Calculated properties

At the HSE06 level, Cl on the O site (site 6 of 6) in BaV3O8 (P21/m) (6.25% Cl) shows a computed width of the largest electronic gap close to EF of 2.333 eV, a computed energy of the lowest unoccupied state relative to the highest occupied state of 2.333 eV, a total magnetization of the cell of 3 μ_B and a largest on-site spin moment of 0.777 μ_B.

At the r2SCAN+D3(BJ)-ATM level, F on the O site (site 1 of 2) in MgBi2O6 (P42/mnm) (1 in 24) shows a substitution energy of -1.89 eV.

According to LDA, a (110)-oriented VMn2Zn surface (P4/mmm) (8.2 Å film) (remark: doubtful) has a magnetization M of 0.86 μB per atom.

At the r2SCAN+rVV10 level, Al on the Ge site in a sheet of GeSe (3.7% Al) shows a total magnetization of the cell of 1 μ_B and a largest on-site spin moment of 0.255 μ_B.